{"compound": "Ni2Co5Mn3", "space_group": "P4mm", "method": "PET-OMat-S (machine-learned potential)", "remark": "not the ground state", "ΔHf [eV/atom]": 0.0}
{"compound": "Ag4Al7", "space_group": "C2/m", "system": "(001) surface, 19.7 Å film", "method": "BEEF-vdW", "remark": "doubtful: it includes the strain energy of another functional's geometry", "surface formation energy [J m-2]": 1.0}
{"compound": "LaYCu2Si2", "space_group": "P-3m1", "system": "(11-20) surface, 4.1 Å film", "method": "DFT-PBEsol", "remark": "doubtful: the cells may differ in a second way, such as a distortion that only some of them made, so their differences needn't come from the stated change", "work function φ [eV]": 3.2}
{"compound": "PdRhBaSb2", "space_group": "P4/nmm", "method": "DFT-HSE06", "remark": "doubtful: it includes the strain energy of another functional's geometry", "ΔHf [eV/atom]": -0.9}
{"compound": "WMo2Co2", "space_group": "I4mm", "system": "(110) surface, 10.9 Å film", "method": "DFT-PBEsol", "remark": "doubtful", "surface formation energy [J m-2]": 2.8}
{"compound": "cotunnite HfO2", "space_group": "Pnma", "system": "Si substituting for Hf, 1 in 16", "experiment": "undoped HfO2 (amorphous): band gap 5.7 eV (electron energy loss spectroscopy)", "method": "DFT-HSE06", "calculated largest energy gap near the Fermi level [eV]": 5.049, "calculated energy gap between occupied and unoccupied states [eV]": 5.049}
{"compound": "NaCsPo", "space_group": "P4/nmm", "method": "DFT (LDA)", "Debye temperature derived from elastic moduli [K]": 118.6}
{"compound": "GaTa3C2", "space_group": "P63/mmc", "method": "HISS", "N(E) within ~0.4 eV of EF [states/eV per atom]": 0.145}
{"compound": "Mo10Ta", "space_group": "C2/m", "system": "neutral Ta_Mo center (site 3 of 5), 33-atom supercell, Ta-rich conditions", "method": "r²SCAN+D3(BJ)-ATM", "formation energy [eV]": -0.6}
{"compound": "Co4Nb4SiGe3", "space_group": "P-43m", "method": "DFT-r2SCAN", "remark": "doubtful", "orientationally averaged effective hole mass (harmonic average) [mₑ]": 0.578}
{"compound": "Li3K2Br5(010) slab", "space_group": "C2/m", "system": "4.2 Å thick", "method": "DFT-PBEsol", "E_vac − E_VBM [eV]": 6.6}
{"compound": "akimotoite (MgSiO3)", "system": "Ti_Si center, substituted fraction x = 1/14", "method": "DFT-HSE06", "remark": "doubtful: it includes the strain energy of another functional's geometry", "substitution energy [eV]": -0.8}
{"compound": "HfTi2Ni2Si3", "space_group": "Pm", "system": "Cu substituting for Ni (5-fold site), 1 in 8", "method": "DFT-PBEsol", "N(E) within ~0.4 eV of EF [states/eV per atom]": 0.817}
{"compound": "Al4Nb7TiC4", "space_group": "P3m1", "system": "Mo_Nb center (site 3 of 7), doped with 3.57% molybdenum", "method": "DFT-r2SCAN", "length of lattice vector a [Å]": 3.092, "c lattice constant [Å]": 27.85, "mean dopant–neighbour distance over the 3 closest atoms [Å]": 2.148, "volume change per atom [%]": -0.385}
{"compound": "NbIrNiZn", "space_group": "I-4m2", "system": "Co substituting for Ni, 1 in 8", "method": "DFT-PBEsol", "remark": "doubtful: the average over energy may be far from the value at the Fermi level itself, and can even change the other way", "N(E) within ~0.4 eV of EF [states/eV per atom]": 0.523}
{"compound": "BiLaRb2Se4", "space_group": "P2/m", "system": "neutral V_Rb center (site 2 of 2), 32 atoms per supercell, pure elements as reference", "method": "DFT-r2SCAN", "formation energy [eV]": 3.7}
{"compound": "Mo2Sb3(100) slab", "space_group": "C2/m", "system": "17.8 Å thick", "method": "DFT-r2SCAN", "avg. NN distance rNN [Å]": 2.730, "film thickness t from the outermost nuclear positions [Å]": 16.32, "separation of the closest pair of atoms [Å]": 2.691}
{"compound": "PdCo2Sc3", "space_group": "P4/mmm", "method": "DFT-r2SCAN", "N(E) within ~0.4 eV of EF [states/eV per atom]": 0.383, "spin polarisation of the electronic states near the Fermi level [%]": 40.29, "largest atomic spin magnetic moment [μ_B]": 1.251}
{"compound": "La2Pd3Ga4Sn", "space_group": "P-4m2", "method": "MS1", "N(E) within ~0.4 eV of EF [states/eV per atom]": 0.517}
{"compound": "Ni2CoMn", "space_group": "I4/mmm", "method": "N12", "N(E) within ~0.2 eV of EF [states/eV per atom]": 1.350, "mean magnitude of the group velocity on the Fermi surface [10⁵ m/s]": 1.988, "spin polarisation of the electronic states near the Fermi level [%]": 28.11, "largest atomic spin magnetic moment [μ_B]": 2.581}
{"compound": "Au2PtIrBa6", "space_group": "R3", "system": "neutral V_Au center (site 1 of 2), 30 atoms per supercell, pure elements as reference", "method": "PET-OMAD-S (machine-learned potential)", "formation energy [eV]": 1.0}
{"compound": "Pb2LuSbO6", "space_group": "C2/m", "system": "neutral H_i center, 30-atom supercell", "method": "TPSSh", "remark": "doubtful: the cell's symmetry or starting geometry may have kept it from a lower structure", "calculated largest energy gap near the Fermi level [eV]": 1.195, "calculated energy gap between occupied and unoccupied states [eV]": 1.126, "cell spin magnetic moment [μ_B]": 1, "largest atomic spin magnetic moment [μ_B]": 0.278}
{"compound": "MgCdZnHgS4", "space_group": "I-4", "method": "TASK", "calculated E_gap [eV]": 2.7}
{"compound": "CuRhTi", "space_group": "Cmcm", "method": "DFT-r2SCAN", "D_calc [g/cm³]": 8.342, "avg. NN distance rNN [Å]": 2.517, "length of lattice vector a [Å]": 4.213, "b-axis length [Å]": 8.306, "c lattice constant [Å]": 4.876, "mean Cu–neighbor distance (12 nearest neighbors) [Å]": 2.722}
{"compound": "Ga8S8TeSe3", "space_group": "Pmm2", "method": "DFT-PBEsol", "ΔHf [eV/atom]": -0.6}
{"compound": "In2AsBi", "space_group": "I-42d", "system": "(110) surface, 9.2 Å film", "method": "PBEsol+D3", "E_vac − E_VBM [eV]": 4.5}
{"compound": "MnPdO4", "space_group": "P21/c", "method": "PBEsol+DMFT", "maximum PM-phase persistent d-shell moment [μ_B]": 2.904, "max. instantaneous d moment [μ_B]": 3.110}
{"compound": "RhMgSb(110) slab", "space_group": "F-43m", "system": "10.9 Å thick", "method": "DFT-PBEsol", "surface formation energy [J m-2]": 1.1}
{"compound": "VMoS3Se", "space_group": "P1", "system": "Nb_Mo center (next to 4 S and 2 Se), substituted fraction x = 1/4", "method": "SevenNet-l3i5 (machine-learned potential)", "remark": "doubtful: it includes the strain energy of another functional's geometry", "substitution energy [eV]": -0.3}
{"compound": "InAg2", "space_group": "Pnma", "system": "neutral In_Ag center (site 1 of 2), 24-atom supercell", "method": "DFT-HSE06", "N(E) within ~0.4 eV of EF [states/eV per atom]": 0.265}
{"compound": "BiYBa(001) slab", "space_group": "I4/mmm", "system": "9.1 Å thick", "method": "HSEsol", "N(E) within ~0.2 eV of EF [states/eV per atom]": 1.166}
{"compound": "ZnCoSrP", "space_group": "P4/nmm", "method": "DFT-r2SCAN", "V/N [Å³/atom]": 20}